Simulation summary

At the HSE06 hybrid DFT level, Ra$_{2}$LaFeO$_{6}$ (space group #225) (remark: not the ground state) shows a density of 8.164 g/cm³, a mean distance to the nearest neighbour of 2.147 Å, a lattice constant a of 8.455 Å and a mean distance from the Fe site to its 6 nearest neighbours of 1.875 Å.
According to r2SCAN meta-GGA, NbZrCu$_{2}$ (space group #99) has a density of 8.000 g/cm³, a mean distance to the nearest neighbour of 2.651 Å, a lattice constant a of 3.234 Å, a lattice constant c of 6.177 Å and a mean distance from the Nb site to its 5 nearest neighbours of 2.688 Å.